Simulation summary

Within rev-vdW-DF2, adsorbed CH3C(O)NC on Ir(111) is found to have a shortest bond from adsorbate C to surface Ir of 2.04 Å, a shortest bond from adsorbate O to surface Ir of 2.08 Å, a longest C-N bond length within the adsorbate of 1.34 Å, a C-C bond length within the adsorbate of 1.50 Å, a longest C-H bond length within the adsorbate of 1.10 Å and a C-O bond length within the adsorbate of 1.29 Å.
Within HSE06-D3//r2SCAN+rVV10, CF on a β-Si3N4(0001) substrate with NH2 and NH areal densities of 6.0 and 6.0 nm⁻², respectively (coverage 0.67 per nm², reacted: CH2NF (with NH2 from the surface, on Si)) (remark: not checked against measurements; other products may be lower) is found to have a reactive adsorption energy from the gas (negative if exothermic) of -2.52 eV.
Within PBE0-D3(BJ)//ωB97X-D3(BJ), gas-phase SiCl(OH)2⁺ production via e⁻ + SiCl(OH)3 → SiCl(OH)2⁺ + OH + 2e⁻ (remark: not checked against measurements) is found to have a thermochemical threshold energy at 0 K of 12.76 eV.
an isolated system of one neutral arsenic atom and one neutral antimony atom (lowest electronic state found, positive if the Sb end is positive) was studied in scalar-relativistic r2SCAN, where its dipole moment (2.2 Å apart) equals 0.91 D.